## Gd₂Ni₂SnGe (P-6m2, hexagonal), 1 + 1 superlattice
DFT (r2SCAN) results
remark: doubtful: it includes the strain energy of another functional's geometry
E_f: -0.6 eV atom⁻¹

## CuPt-type PtAg
DFT (PBEsol) results
E_f: 0.0 eV atom⁻¹

## Ba₂CaMgCd₂Sb₂As₂ (Cm, monoclinic)
hybrid DFT (HSE06) results
E_f: -0.9 eV atom⁻¹

## YInO₃ (P6₃/mmc, hexagonal)
DFT (r2SCAN) results
E_f: -2.9 eV atom⁻¹

## SrLaCo (Cmcm)
r2SCAN+rVV10 results
E_f: 0.1 eV atom⁻¹

## La2ZrTiSiGe (P2221), 1 + 1 superlattice
DFT (PBEsol) results
E_f: -0.6 eV atom⁻¹

## YCoFeSiGe (P-4m2, tetragonal), 1 + 1 superlattice
WC results
remark: doubtful: it includes the strain energy of another functional's geometry
E_f: -0.7 eV atom⁻¹

## Zn2Cd2SSeTe2 (C2), 1 + 1 superlattice
DFT (PBEsol) results
E_f: -0.5 eV atom⁻¹